DFT results

Q: What does r2SCAN give for intermetallic Zr₃Mo₂ (R3̄m) (at the lattice parameters of Ti₃Mo₂)?
A: The electronic DOS in a window of about ±0.2 eV centered on the Fermi energy is 0.990 states/eV per atom, the free-carrier plasma energy averaged over all directions is 5.671 eV, the intraband plasma frequency ωp (E ∥ c) is 6.702 eV, the bulk resistivity × MFP, directional mean is 7.716 10⁻¹⁶ Ω m², the basal-plane resistivity scaling figure of merit (ρ0λ) is 8.949 10⁻¹⁶ Ω m² and the ρ × λ parallel to the c axis is 6.049 10⁻¹⁶ Ω m².

Q: What does mTASK give for PtPdSe₄ (platinum palladium selenide) (C2/m) (biaxially strained by -1.5% in the (100) plane)?
A: The electronic DOS in a window of about ±0.2 eV centered on the Fermi energy is 0.241 states/eV per atom.

Task: estimate the r2SCAN+D3(BJ)-ATM result for intermetallic AlZrZnSn (Pmmm).
Answer: electronic DOS in a window of about ±0.2 eV centered on the Fermi energy 0.432 states/eV per atom and average Fermi velocity 6.319 10⁵ m/s

Q: What does TPSS give for intermetallic PtAg (P6̄m2)?
A: The electronic DOS in a window of about ±0.2 eV centered on the Fermi energy is 0.411 states/eV per atom and the average Fermi velocity is 8.532 10⁵ m/s.